First-principles data

Compound; Case; Theory; Remark; Result
Zr(CH3)Cp2Cl adsorbed on Al-terminated D023-ZrAl3(110); -; rev-vdW-DF2; -; "smallest bond length between Cl of the adsorbate and Al of the surface 2.50 Å; longest zirconium-carbon bond length in the adsorbate 2.53 Å; longest intra-adsorbate C-C bond length 1.43 Å; zirconium–chlorine bond length in the adsorbate 2.53 Å"
Cl adatom on Al-terminated RuAl(100) at an Cl precoverage of 5.6 nm⁻²; A = 1.07 nm²; rev-vdW-DF2; the search may have missed a lower arrangement of the layer; smallest bond length between Cl of the adsorbate and Al of the surface 2.16 Å
BCl3 adsorbed on the clean α-Al2O3(1-102) surface; not dissociated, surface concentration 0.82E14 cm-2; r2SCAN+rVV10; -; "shortest Cl_ads–Al_surf bond distance 2.36 Å; shortest B_ads–O_surf bond distance 1.42 Å; largest Δr(B–Cl) upon adsorption 0.211 Å"